LDA predicts that a neutral phosphorus vacancy (V(P)) in orthorhombic Na₄Ag₂PSb (Amm2) (32-atom supercell, referenced to the pure elements) (remark: doubtful: it includes the strain energy of another functional's geometry) has a defect formation energy of 2.12 eV. HSEsol predicts that a (010)-oriented orthorhombic ordered Ge₀.₅Si₀.₅O₂ surface (Cmmm) (6.1 Å slab) has a calculated min. direct gap of 4.576 eV.